Simulation summary

The band of the bend of OH bonded to two Zr (the 2nd highest in wavenumber of 4 such; one mode per cell) at the reacting site before the step O-H* + SiMe3(NMe2) → O-SiMe3* + HNMe2 on hydroxylated monoclinic ZrO2(001), with 7.5 bridging OH per nm² (1.1 nm² cell) was studied in r2SCAN+rVV10 (remark: not checked against measurements), where its surface-normal component of the infrared intensity per cell equals 14 km/mol.
Random substitution of titanium by tantalum in titanium disilicide [Fddd, no. 70] (19% of Ti sites, equivalent to 6.2 per 100 total lattice sites) was studied in r2SCAN on PBEsol geometries, where its electronic density of states at the Fermi energy, N(EF) equals 0.27 states/(eV atom).
Within DD-PBE0 on HSE06 geometries, P on Si's site next to Ti on Hf's site in HfSiO4 [I41/amd] (charge -1, spin 1, about Cs symmetry, nucleus: O with 1 P at 1.51 Å and 1 Hf at 2.13 Å, 2.73 Å from the atom with the most spin) is found to have an isotropic part of the ¹⁷O hyperfine tensor of -13.7 MHz, an A_dip(¹⁷O) (A∥ = A_iso + 2A_dip) of -1.21 MHz, a ¹⁷O CQ of -6.11 MHz and a spin density integrated over the atom's Voronoi cell of 0.026 electrons.
Within r2SCAN+rVV10, the reaction O-H* + O-AlBr2* → (O)2AlBr* + HBr (later ligand exchange; following O-H* + AlBr3 → O-AlBr2* + HBr; the grafted Al is bonded to one O and one OH of the surface) on amorphous SiO2 with an areal OH density of 4.1 groups/nm² (in-plane supercell area 1.45 nm²) (remark: not checked against measurements; one patch of a glass that a learned potential made) is found to have a reaction energy to the separated products at the best site found of 1.42 eV.
Rh(EtCp)(chd) adsorbed on Rh(211) precovered with 7.9 O per nm² (1.78 nm² cell, chd: 1,3-cyclohexadiene) was studied in rev-vdW-DF2 (remark: the layer rearranges into a higher form than its reference, and a lower one may exist; an adsorbate's ring lies on the surface, and has nearly left its metal), where its q_Bader(ads) equals 0.66 e, its ΔWF on adsorption equals -1.37 eV and its ω_max of the adsorbate (harmonic) equals 3154 cm-1.
An O atom (bonded to 3 Ga; 3.92 Å from the defect) at an O vacancy holding one H (charge -1; as H on metal; the missing O was bonded to 3 Ga and 1 Zn; nearest metals Ga at 1.6 Å, Ga at 1.7 Å, Ga at 2.3 Å, Zn at 2.6 Å and Ga at 3.4 Å) in amorphous gallium-zinc oxide (5:1 Ga:Zn) was studied in HSE06 on r2SCAN geometries (remark: such values missed their lab check; a learned potential made the glass; metals trap two of the electrons), where its ¹⁷O quadrupolar coupling constant C_Q equals 5.17 MHz.
the reaction Cu(P(CH3)3)(Cp)* → Cu(cyclo[CCHCHCHCH])(P(CH3)3)* + H* on Al-terminated θ-CuAl2(001) precovered with 6.6 CH3 per nm² (1.83 nm² cell) was studied in rev-vdW-DF2 (remark: this method missed its lab check on clean surfaces' barriers; the layer rearranges into a higher form than its reference, and a lower one may exist; it binds differently on the clean surface), where its change in transition-state energy from the clean surface, with both energies relative to the gas equals 1.17 eV.
Within TASK, Ga vacancy near the pseudomorphic Al0.5Ga0.5N/GaN(0001) interface (in Al0.5Ga0.5N, 1.0 Å from interface 2 (GaN (000-1), N face, against Al0.5Ga0.5N), 4 N neighbours) (remark: one site in one model; the same calculation in HSE06 missed its lab check) is found to have an effective correlation energy U (negative for negative-U behavior), charge state -1 of 0.50 eV and an effective correlation energy U (negative for negative-U behavior), charge state -2 of 0.33 eV.